Calculated properties

Al5CoLa (space group P4/mmm) by DFT (r2SCAN) -> ⟨q_Bader⟩(La) 0.89 e, ⟨q_Bader⟩(Co) -3.45 e, ⟨q_Bader⟩(Al) 0.51 e
InRh2Y5 (space group I4/mcm) by DFT (r2SCAN) -> electron population outside the atomic regions per formula unit 0.04
BaCaGa (space group P4/nmm) by DFT (r2SCAN) -> Ba 5p orbital occupancy per atom 6.0, E_F-referenced center of mass of the occupied Ba 5p partial DOS -14.21 eV, Ga 4s orbital occupancy per atom 1.7, E_F-referenced center of mass of the occupied Ga 4s partial DOS -5.51 eV, Ga 4p orbital occupancy per atom 3.4, E_F-referenced center of mass of the occupied Ga 4p partial DOS -0.81 eV
Nb2RhTi5 (space group Fmm2) by DFT (r2SCAN) -> intensity reflection coefficient at 450 nm 54 %, intensity reflection coefficient at 550 nm 61 %, intensity reflection coefficient at 633 nm 58 %, intensity reflection coefficient at 650 nm 58 %
C4H12ORe (space group C2/c) by r2SCAN+rVV10 -> shear modulus 7.9 GPa, Young's modulus 19.3 GPa, negative ratio of transverse to axial strain 0.22, mass per unit volume 2.82 g cm⁻³, bulk modulus (K) 11.5 GPa, universal anisotropy index A^U 0.13
Ba6CaSr2 (space group P21/m) by DFT (r2SCAN) -> shear modulus 6.7 GPa, Young's modulus 16.5 GPa, negative ratio of transverse to axial strain 0.22, mass per unit volume 3.12 g cm⁻³, bulk modulus (K) 10.0 GPa, universal anisotropy index A^U 0.26
MoTa2Te6 (space group Cm) by r2SCAN+rVV10 -> theoretical electronic band gap 0.0 eV
IrK2O6Rb3 (space group C2/m) by DFT (r2SCAN) -> average volume per atom 18 Å³ per atom